Crystal	System	Method	Result
otherwise H-terminated Si(001)-(2×1)	reaction Ge2H6(g) → GeH3* + GeH3* (dissociative adsorption; GeH3 goes to the Ga atom and GeH3 to the Si atom) at the two atoms of one dimer (bare Si and bare Ga), lateral cell area of 2.36 nm²	r2SCAN+rVV10	d(Ge–Ga) at the TS (bond formed) 3.06 Å; d(Ge–Si) at the TS (bond formed) 2.62 Å; R(Ge-Ge) in the transition-state geometry, bond broken 2.59 Å; lower limit of the transition-state imaginary frequency 201 cm⁻¹
clean GaN(0001)-2×2 with Ga adatoms	reaction GeH4(g) → GeH3* + H* (dissociative adsorption; GeH3 goes to the Ga rest atom and H to the Ga adatom) at an adatom and the nearest rest atom (bare Ga and bare Ga), 1.05 nm² cell	r2SCAN+rVV10	d(Ge–Ga) at the TS (bond formed) 2.72 Å; d(H–Ga) at the TS (bond formed) 2.14 Å; R(Ge-H) in the transition-state geometry, bond broken 1.75 Å; lower limit of the transition-state imaginary frequency 566 cm⁻¹